1. Al2BP3O12 (C2): DFT (r2SCAN) ρ_calc 2.45 g/cm3, E_hull (compound itself excluded from the hull) 19 meV/atom, atomisation energy per atom 5.92 eV/atom
2. LuGaC (Cmcm): r²SCAN+rVV10 ρ_calc 9.58 g/cm3, E_hull (compound itself excluded from the hull) 37 meV/atom, atomisation energy per atom 5.62 eV/atom, density of states at the Fermi energy 0.12 per eV per atom